Calculated properties

Q: What does SCAN give for Fe₃Se₃S in R3̄m, no. 166?
A: The calculated band gap is 0.0 eV.